Computed values

Crystal & Space group & System & Theory & Highest spin moment of any atom [μ_B] \\
\hline
TiMo3S7Te & P3m1 & - & hybrid DFT (HSE06) & 0.588 \\
Mg2MnGaN4 (010) surface & Pmn21 & 11.4 Å slab & SCAN & 1.793 \\